Compound & System & Method & Remark & Result \\
\hline
hydroxylated m-HfO2(-111) with 2.3 terminal and 2.3 bridging OH groups per nm² & band of the symmetric C-H stretch of CH2 bonded to Al and C (one mode per cell) at the reacting site after the step O-H* + AlEt3 → O-AlEt2* + C2H6, slab model with a cell area of 1.3 nm² & r2SCAN+rVV10 & not checked against measurements; the product may have lower forms & IR intensity per cell with the field normal to the surface 5.4 km/mol \\
α-cristobalite SiO2(101) (4.9 single Si–OH per nm²) modified with HF at 1.2 nm⁻² & recoil ejection of H2O from the surface, kick to the intact H2O along the outward normal, no covalent anchoring, H sitting 0.12 Å lower than the highest atom, cell area 1.63 nm², 0 K & r2SCAN molecular dynamics & not checked against measurements & outward translational energy of desorbed H2O (estimated, 0.909 eV recoil) 0.08 eV; outward translational energy of desorbed H2O (estimated, 1.515 eV recoil) 0.67 eV \\